fluorinated MgO(111), with 13.1 bridging F per nm², surface Mg atom (bonded to 3 F and 3 O; 1.0 Å below the surface's top heavy atom; one of 12 alike)
functional: HSE06 ΔSCF on r2SCAN+rVV10 geometries
remark: its lab check passed, but had no case like this
Mg 2p3/2 binding energy shift relative to the substrate peak: 0.76 eV